With GGA-PBEsol, we obtain for GaCsTe2 (space group C2/c) a static dielectric constant κ of 11.
With TASK, we obtain for β-gallia ((001)-plane biaxial strain: +1%) a computed minimum direct energy gap of 4.006 eV. As measured, unstrained Ga2O3 (β, C2/m) has a smallest direct gap of 4.9 eV (ARPES).
With GGA-PBEsol, we obtain for ordered Cd0.5Zn0.5PbAs2 (space group I-4) (in the MgZnPb2As4 lattice) an electronic density of states near the Fermi level (within about 0.2 eV) of 0.083 states/eV per atom.
With r2SCAN+rVV10, we obtain for ZnCdGeSiAs4 (space group I-4) a formation energy from the elements of -0.1 eV atom⁻¹.
With evGW0@PBEsol, we obtain for K2Cs2OIBr (space group I4mm) a computed minimum direct energy gap of 3.177 eV.
With MACE-MPA-0 (machine-learned potential), we obtain for Li2MgHgF6 (space group R3) (+1% uniaxial strain along [0001]) an average volume per atom of 12 Å³ per atom.
Calculations on MnLaSbO6 (space group P312) with GGA-PBEsol yield a lowest optical-branch frequency at the BZ center (negative for an imaginary mode) of 121.0 1/cm.
Calculations on SnGaIO6 (space group P312) with GW (G0W0@r2SCAN) yield a computed E_g of 2.6 eV.
Calculations on Zn6CdS7 (space group R3m) with GAM (remark: doubtful: it includes the strain energy of another functional's geometry) yield a formation energy from the elements of -0.6 eV atom⁻¹.
With r2SCAN meta-GGA, we obtain for Cs3K3Br2ClI3 (space group Cm) a ρ_calc of 3.318 g/cm³, an average nearest-neighbor distance of 3.429 Å, a lattice constant a of 8.688 Å, a unit-cell edge length b of 15.04 Å, a unit cell dimension c of 8.849 Å and an angle β between the conventional lattice vectors a and c of 109.1 degrees.
With MACE-MPA-0 (machine-learned potential), we obtain for V4WTa3Ge4 (space group I4mm) a highest phonon frequency at q = 0 for the cell used in the calculation of 280.7 1/cm.
With DFT-LDA, we obtain for strontium hexafluorozirconate (SrZrF6) (space group Fm-3m) (remark: without LO-TO splitting) an ω_max(Γ) of 639 1/cm.
Calculations on ordered AlSb0.25As0.75 (space group Pm-3m) with r2SCAN meta-GGA (remark: doubtful: the cell and its end members may not have kept one structure) yield a mixing energy relative to AlAs and AlSb in the Fm-3m structure of 59.39 meV/atom.
Calculations on B20 NiSi (space group P213) (-1% biaxial strain in the (001) plane) with HSE06 hybrid DFT yield an electronic density of states near the Fermi level (within about 0.2 eV) of 0.220 states/eV per atom, an elastic strain energy of 0.156 meV/atom and an average in-plane stress (tensile positive) of -0.405 GPa.
Calculations on AlNb2C (space group R-3m) ((0001)-plane biaxial strain: +3%) with r2SCAN meta-GGA yield an electronic density of states near the Fermi level (within about 0.2 eV) of 0.485 states/eV per atom, an avg. Fermi velocity v_F of 4.644 10⁵ m/s, an elastic strain energy of 24.55 meV/atom and an average in-plane stress (tensile positive) of 8.731 GPa.
Calculations on InNi2Nb (space group Fm-3m) with r2SCAN meta-GGA yield a lattice constant a of 6.139 Å, a ρ_calc of 9.333 g/cm³ and an average nearest-neighbor distance of 2.658 Å.